Computed values

With r²SCAN, we obtain for Ba9La2Ti12O36 (Cm) a volume of 13 Å³/atom.
Experimentally, GaN (F-43m) has a band gap of 3.3 eV (zincblende, 0 K). With derived from HSE06 and from r²SCAN's bands fitted to HSE06's (with spin-orbit coupling), we obtain for β-gallium mononitride (temperature: 300, bands: hse06, carriers: holes, doping: 19) a calculated band gap with spin-orbit coupling of 3.00 eV.
Calculations on baddeleyite-type niobium(V) oxynitride (P21/c) with an optimally tuned hybrid (PBE-based, with a spin-orbit correction) yield a calculated excess of the least direct gap over the band gap, by the optimally tuned hybrid of 0.12 eV.
Calculations on Cs6Cd6Te11 (P1) (gap: HSE06, wavelength: 589, thickness: 500) with an independent-particle absorption spectrum (r²SCAN+rVV10, shifted to HSE06's gap) yield a calculated height of the onset of absorption above the band gap of 0.28 eV and a birefringence at 589 nm of 0.264.
Calculations on Be16BC7 (Fm-3m) (spin-orbit: if heavy) with phonons alone in r²SCAN, at 300 K yield a phonon-limited resistivity at 300 K of 13.41 μΩ cm and a mean free path of electrons at 300 K in r2SCAN, with any correction for spin-orbit coupling of 20.5 nm.
With Boltzmann equation in PET-MAD, on a structure that the potential relaxed and DFT didn't, we obtain for KNaLiP7 (P212121) (temperature: 300) a mean lattice thermal conductivity at 300 K by the Boltzmann equation in a learned potential of 0.37 W/(m K), a lattice thermal conductivity in its best direction at 300 K by the Boltzmann equation in a learned potential of 0.44 W/(m K), a lattice thermal conductivity in its worst direction at 300 K by the Boltzmann equation in a learned potential of 0.27 W/(m K), a ratio of the best direction's lattice thermal conductivity to the worst's at 300 K by the Boltzmann equation in a learned potential of 1.63, a mean lattice thermal conductivity with one isotope of each element at 300 K by the Boltzmann equation in a learned potential of 0.37 W/(m K) and a mean width of the phonons, as a share of their frequency, at 300 K by the Boltzmann equation in a learned potential of 5.70 %.
With r²SCAN, we obtain for vanadium(II) sulfide (P63/mmc) a calculated band gap of 1.2 eV.
With r²SCAN+rVV10, we obtain for the (2-1-13) face of KAu3SnSi2Te6 (R3) a surface energy of 0.4 J/m2.
Calculations on the (331) face of CoNiBe2 (Fm-3m) (spin-paired calculation) with r²SCAN yield a surface energy of 3.4 J/m2.
Calculations on sodium carbodiimide (R-3m) with r²SCAN yield a calculated band gap of 3.2 eV.
With r²SCAN, we obtain for BaZnCl2F2 (Cmc21) a magnetic moment of 0.0 μB/atom.
Calculations on MoBO4 (I41/amd) with r²SCAN+U yield a largest atomic moment of 0.58 μB, a magnetisation of 0.00 T and a lead of parallel spins over the best other order of -44 meV per magnetic atom.
With r²SCAN+U, we obtain for BeAlCrO4 (Pnma) an energy given off in reacting with ice of 0.10 eV per molecule.
As measured, LiI (Fm-3m) has a refractive index of 1.955 (at 589 nm, 298 K). Calculations on LiI (Fm-3m) with r²SCAN, of the electrons alone, at long wavelengths yield a birefringence of 0.000 and a refractive index of 1.961.
With r²SCAN, we obtain for Ta2VRe2 (I4/mmm) a volume of 16 Å³/atom.
Calculations on ZnNiSe2 (Pmm2) with r²SCAN yield a calculated band gap of 0.0 eV.
With r²SCAN+rVV10, we obtain for PbBiSe3 (R3m) a formation energy of -0.4 eV/atom.
With HSEsol, we obtain for wurtzite beryllium telluride (P63mc) a volume of 22 Å³/atom.
With Eliashberg theory (on r²SCAN's linear response, with PBEsol's spin-orbit correction), we obtain for Ti4TaN5 (I4/m) (spin-orbit: if heavy) a coherence length without defects of 30 nm, a spread of the superconducting gap over the Fermi surface in r2SCAN, with any correction for spin-orbit coupling of 34 % and a product of λ and the phonons' mean square energy in r2SCAN, with any correction for spin-orbit coupling of 1186 meV².
With HSE, we obtain for Cu4B4TeSe7 (P1) a magnetic moment of 0.0 μB/atom.
Calculations on Ni2Rh2Ir (C2/m) with r²SCAN+rVV10 yield a ratio of the second-greatest to the greatest of the three principal plasma energies of 0.94, a share of sunlight that a flat surface absorbs of 22 %, a transmittance of daylight through a film 10 nm thick of 10 %, a plasmonic quality −ε1/ε2 at 633 nm of 0.83, a reflectance at 633 nm of 79 % and a contrast of the reflectance between polarisations at 633 nm of 2 points.
With the Boltzmann equation for a metal (on r²SCAN's electron-phonon coupling, with PBEsol's spin-orbit correction), we obtain for ZrTaN (P4/nmm) a mean free path of electrons at 300 K in r2SCAN, with any correction for spin-orbit coupling of 6.5 nm, a phonon-limited resistivity at 300 K in r2SCAN, with any correction for spin-orbit coupling of 22.22 μΩ cm, a resistivity at 300 K of a square wire 8 nm wide in r2SCAN, with any correction for spin-orbit coupling of 33.4 μΩ cm, a Drude lifetime of the electrons at 300 K of 8.5 fs, a ratio of the highest to the lowest resistivity by direction in r2SCAN, with any correction for spin-orbit coupling of 1.52 and a phonon-limited resistivity at 300 K along the best direction in r2SCAN, with any correction for spin-orbit coupling of 19.67 μΩ cm.
With r²SCAN, we obtain for Ni3CuZn4 (I4/mmm) a calculated band gap of 0.0 eV.
Calculations on In5SnO8 (F-43m) with r²SCAN+rVV10 yield a bulk modulus of 139 GPa.